DFT (r2SCAN) gives the (1 0 0) Al2CaO4 surface (space group Fd-3m) a γ_surf of 0.8 J/m2.
DFT (r2SCAN) predicts that the (2 1 0) MnVP surface (space group Pnma) has a γ_surf of 1.7 J/m2.
r2SCAN+rVV10 predicts that the (11-24) BeKAs surface (space group P6_3/mmc) has a γ_surf of 0.7 J/m2.
DFT (r2SCAN) gives the (2 1 1) BeSiB2P4 surface (space group I-4) a γ_surf of 1.5 J/m2.
DFT (r2SCAN) predicts that the (111) surface of MoFeSi (space group F-43m) (no spin) has a γ_surf of 2.7 J/m2.
DFT (r2SCAN) predicts that the (10-10) surface of NaCaPt6Ag2B2 (space group P6/mmm) has a γ_surf of 1.4 J/m2.
r2SCAN+rVV10 gives the (001) surface of Sb5Se5S2 (space group C2/m) a γ_surf of 0.2 J/m2.
DFT (r2SCAN) predicts that the (0 0 1) Ni5Sc6 surface (space group Immm) (NM calculation) has a γ_surf of 1.3 J/m2.
DFT (r2SCAN) predicts that the (3 0 1) Al2Cd2O5 surface (space group Cc) has a γ_surf of 1.3 J/m2.
DFT (r2SCAN) gives the (1 0 0) MgNaSbO4 surface (space group Pbcn) a γ_surf of 1.0 J/m2.
DFT (r2SCAN) predicts that the (10-10) TiBaO3 surface (space group P6_3/mmc) has a γ_surf of 0.8 J/m2.
r2SCAN+rVV10 predicts that the (3 1 0) Mg4ON2 surface (space group Fd-3m) (remark: may be polar) has a γ_surf of 1.8 J/m2.
DFT (r2SCAN) predicts that the (20-23) surface of Mg2TiO3 (space group P-6m2) (remark: may be polar) has a γ_surf of 1.8 J/m2.
DFT (r2SCAN) predicts that the (1 1 0) V3Cr2Sc3Co4O16 surface (space group P2) has a γ_surf of 1.4 J/m2.
r2SCAN+rVV10 gives the (10-14) surface of MoN2 (space group R-3m) a γ_surf of 1.4 J/m2.
DFT (r2SCAN) predicts that the (100) surface of Sr3SbBr3 (space group Pmma) has a γ_surf of 0.2 J/m2.